According to r²SCAN, MoTa14W (P4/mmm, #123) has an intraband plasma frequency of 7.59 eV, an RMS Fermi velocity of 5.94 ×10⁵ m/s, an interconnect figure of merit ρλ of 5.30 ×10⁻¹⁶ Ω m², a minimum plasma frequency of 7.55 eV, a maximum plasma frequency of 7.61 eV and a ρ × λ (best axis) of 5.27 ×10⁻¹⁶ Ω m². According to r²SCAN, Ir6Sc5Sn (Immm, #71) has an intraband plasma frequency of 3.29 eV, an RMS Fermi velocity of 4.74 ×10⁵ m/s, an interconnect figure of merit ρλ of 23.3 ×10⁻¹⁶ Ω m², a minimum plasma frequency of 1.40 eV, a maximum plasma frequency of 3.94 eV and a ρ × λ (best axis) of 16.8 ×10⁻¹⁶ Ω m². According to r²SCAN, Ag2GaMg7 (P3m1, #156) has an intraband plasma frequency of 5.57 eV, an RMS Fermi velocity of 8.50 ×10⁵ m/s, an interconnect figure of merit ρλ of 14.5 ×10⁻¹⁶ Ω m², a minimum plasma frequency of 4.61 eV, a maximum plasma frequency of 5.99 eV and a ρ × λ (best axis) of 12.8 ×10⁻¹⁶ Ω m². At the r²SCAN level, NiPdSc2 (Fm-3m, #225) shows an intraband plasma frequency of 6.41 eV, an RMS Fermi velocity of 6.45 ×10⁵ m/s and an interconnect figure of merit ρλ of 7.90 ×10⁻¹⁶ Ω m². At the r²SCAN level, AgIn5Sn (C2/c, #15) shows an intraband plasma frequency of 5.99 eV, an RMS Fermi velocity of 9.01 ×10⁵ m/s, an interconnect figure of merit ρλ of 13.2 ×10⁻¹⁶ Ω m², a minimum plasma frequency of 5.47 eV, a maximum plasma frequency of 6.27 eV and a ρ × λ (best axis) of 12.4 ×10⁻¹⁶ Ω m². At the r²SCAN level, Pt7Y (Fm-3m, #225) shows an intraband plasma frequency of 5.72 eV, an RMS Fermi velocity of 4.22 ×10⁵ m/s and an interconnect figure of merit ρλ of 7.49 ×10⁻¹⁶ Ω m². At the r²SCAN level, CrGa5Rh6 (Cmmm, #65) shows an intraband plasma frequency of 2.51 eV, an RMS Fermi velocity of 2.87 ×10⁵ m/s, an interconnect figure of merit ρλ of 26.8 ×10⁻¹⁶ Ω m², a minimum plasma frequency of 2.19 eV, a maximum plasma frequency of 2.89 eV and a ρ × λ (best axis) of 22.2 ×10⁻¹⁶ Ω m². At the r²SCAN level, NiRh2Zn3Zr3 (P-62m, #189) shows an intraband plasma frequency of 3.49 eV, an RMS Fermi velocity of 3.40 ×10⁵ m/s, an interconnect figure of merit ρλ of 14.8 ×10⁻¹⁶ Ω m², a minimum plasma frequency of 2.80 eV, a maximum plasma frequency of 4.57 eV and a ρ × λ (best axis) of 9.43 ×10⁻¹⁶ Ω m². At the r2SCAN+rVV10 level, AuF (Pnma) shows an intraband plasma frequency of 0.79 eV, an RMS Fermi velocity of 2.52 ×10⁵ m/s, an interconnect figure of merit ρλ of 233 ×10⁻¹⁶ Ω m², a minimum plasma frequency of 0.33 eV, a maximum plasma frequency of 0.95 eV and a ρ × λ (best axis) of 145 ×10⁻¹⁶ Ω m². According to r²SCAN, Au6RhSc2 (C2/m, #12) has an intraband plasma frequency of 3.99 eV, an RMS Fermi velocity of 5.77 ×10⁵ m/s, an interconnect figure of merit ρλ of 19.6 ×10⁻¹⁶ Ω m², a minimum plasma frequency of 3.71 eV, a maximum plasma frequency of 4.27 eV and a ρ × λ (best axis) of 18.0 ×10⁻¹⁶ Ω m². According to r²SCAN, AlIn4La5 (P4/mmm, #123) has an intraband plasma frequency of 3.00 eV, an RMS Fermi velocity of 5.07 ×10⁵ m/s, an interconnect figure of merit ρλ of 36.1 ×10⁻¹⁶ Ω m², a minimum plasma frequency of 2.75 eV, a maximum plasma frequency of 3.11 eV and a ρ × λ (best axis) of 32.1 ×10⁻¹⁶ Ω m². According to r2SCAN+rVV10, KLa4Te5 (Immm, #71) has an intraband plasma frequency of 3.06 eV, an RMS Fermi velocity of 5.19 ×10⁵ m/s, an interconnect figure of merit ρλ of 28.5 ×10⁻¹⁶ Ω m², a minimum plasma frequency of 1.92 eV, a maximum plasma frequency of 3.71 eV and a ρ × λ (best axis) of 21.4 ×10⁻¹⁶ Ω m².